Ga dangling bond back-bonded to three N atoms near the interface of SiO2 on the polar faces of GaN, 0.7 Å into the GaN from interface 1, the Ga face, (0001), of GaN against SiO2, total charge 0, reaction: among the atoms of Ga-F + H2O, a step that breaks Ga-F, Ga-O and Ga-O and forms Ga-O, Ga-O and Ga-F by r2SCAN + transition-state theory with a kT/h prefactor (remark: one path at one site in one model; a more direct path may be much lower; not checked against measurements) => forward rate per second, log10, at T = 125 °C 10.4, forward rate per second, log10, at T = 400 °C 11.6, decimal log of the backward reaction rate in 1/s at 125 °C -8.1, decimal log of the backward reaction rate in 1/s at 400 °C 0.7